First-principles data

2H-aluminum nitride, (Zn_Al–Hf_Al) defect complex, charge +1, spin 1/2, about Cs symmetry, nucleus: Al with 4 N at 1.89 to 1.90 Å, 2.89 Å from the atom with the most spin
functional: r2SCAN on HSE06 geometries
remark: the isotropic part lacks core polarization
isotropic hyperfine parameter a for ²⁷Al: 5.66 MHz
²⁷Al anisotropic hyperfine constant b (A∥ = a + 2b): 0.38 MHz